Computed values

clean (001) surface of C54-TiSi2, reaction Ru(tmm)(CO)3 → Ru(tmm)(CO)2* + CO* (Ru(tmm)(CO)3 = tricarbonyl(trimethylenemethane)ruthenium) at a full inhibitor layer of 3-hexyne (bound by hexyne → C6H9* + H*; 2.6 per nm²), A = 1.57 nm², P = 10 Pa by transition-state theory on optB88-vdW//r²SCAN+rVV10 (remark: not checked against measurements; an unconfirmed saddle; the product can fall back, so it assumes a further step that takes 1 s; the slab has a lower form; with estimated vibrations) -> log10 of the site-normalised net rate (s⁻¹) at 150 °C, parallel reactions not considered -16.1, log10 of the site-normalised net rate (s⁻¹) at 250 °C, parallel reactions not considered -16.0, log10 of the site-normalised net rate (s⁻¹) at 350 °C, parallel reactions not considered -15.8
bare Pt(111), HfCl4 adsorbed on a full inhibitor layer of acetic acid (bound by AcOH → C2H3O2* + ½ H2; 7.2 per nm²), 1.67 nm² cell by r²SCAN+rVV10 -> shortest hafnium–carbon distance, from the molecule to an inhibitor 3.86 angstrom, precursor Hf height above the top non-hydrogen atom of the undisturbed layer 3.8 angstrom, sum of the Bader net atomic charges over the adsorbed molecule 0.00 e
Hf2Al (space group #140) by rev-vdW-DF2 -> mean atomic volume 20.1 Å3/atom
amorphous Al2O3 with 7.2 OH per nm², Mo(CO)6 adsorbed on a full inhibitor layer of iodoethane (bound by EtI + H* → C2H5* + HI; 4.5 per nm²), less one molecule per cell,, 1.11 nm² cell by transition-state theory on HSE06-D3(BJ)//r²SCAN+rVV10 (remark: not checked against measurements; one patch of a glass that a learned potential made; the slab has a lower form; with estimated vibrations) -> Arrhenius activation energy of molecular desorption at 250 °C 0.50 eV, log10 of the molecular desorption rate constant in s⁻¹ at 150 °C 10.4, log10 of the molecular desorption rate constant in s⁻¹ at 250 °C 11.6, log10 of the molecular desorption rate constant in s⁻¹ at 350 °C 12.4
initially clean Au(100) after adsorption of 5.9 Br atoms per nm², removal of one surface atom as Au(g), cell area 1.34 nm² by RPBE//r²SCAN+rVV10 (remark: not checked against measurements; an upper bound) -> removal energy of the most easily removed site found, with surface species providing any ligands 2.58 eV
amorphous In-Ga-Zn oxide (In:Ga:Zn = 4:1:1), O atom (bonded to 2 In and 1 Ga; 2.55 Å from the defect) at interstitial H (charge -1; as H on metal; nearest metals In at 1.9 Å, Zn at 2.0 Å, In at 2.0 Å, Ga at 3.2 Å and In at 3.5 Å) by LAK on r²SCAN geometries (remark: such values missed their lab check; a learned potential made the glass; usually not the lowest form at this charge) -> electric quadrupole coupling constant C_Q of the O-17 nucleus 4.20 MHz
RuO4 adsorbate on a clean bixbyite In2O3(111) slab, intact molecule, surface coverage 0.56 nm^-2 by r²SCAN+rVV10 (remark: not checked against measurements; the gap nearly closes, so it's sensitive to the cell and method) -> energy of adsorption, negative when adsorption is favorable -1.19 eV
Ni(CH3N(CH3)CH2CHN(CH3)CH3) adsorbed on Si-terminated NiSi2(111) by RPBE//rev-vdW-DF2 (remark: the same calculation in rev-vdW-DF2 missed its lab check) -> formation energy referenced to solid Ni and gas-phase CH4, NH3 and H2 7.22 eV